K<sub>5</sub>Sn<sub>2</sub>Bi<sub>2</sub>H<sub>3</sub> (P3m1, #156) / rev-vdW-DF2 / magnetic moment: 0.00 μB per atom
Cu3Si5P8 (C2) / r2SCAN / magnetic moment: 0.00 μB per atom
Hf(TeO<sub>3</sub>)<sub>2</sub> (P3, #143) / LDA / magnetic moment: 0.00 μB per atom
double perovskite Ba2ScTaO6 (Fm-3m) / r2SCAN / magnetic moment: 0.00 μB per atom
NaCa<sub>2</sub>SbTe<sub>4</sub> (Cm, #8) / r2SCAN / magnetic moment: 0.00 μB per atom
monoclinic rubidium fluorosulfite (No. 11) / r2SCAN / magnetic moment: 0.00 μB per atom
CuScTe<sub>2</sub> (P3m1, #156) / HSE06+D3 / magnetic moment: 0.00 μB per atom
red HgI<sub>2</sub> / r²SCAN+rVV10 / magnetic moment: 0.00 μB per atom
Tl<sub>2</sub>BaTe<sub>2</sub> (R-3m, #166) / r²SCAN+rVV10 / magnetic moment: 0.00 μB per atom
YAu<sub>2</sub>Cl<sub>7</sub> (P1, #1) / r²SCAN+D4 / magnetic moment: 0.00 μB per atom
Cs<sub>2</sub>NaScH<sub>6</sub> (Fm-3m, #225) / r²SCAN+rVV10 / magnetic moment: 0.00 μB per atom
Zr<sub>3</sub>Ru<sub>2</sub>Rh<sub>4</sub>B<sub>6</sub> (P1, #1) / r2SCAN (remark: the magnetic order is undecided) / magnetic moment: 0.02 μB per atom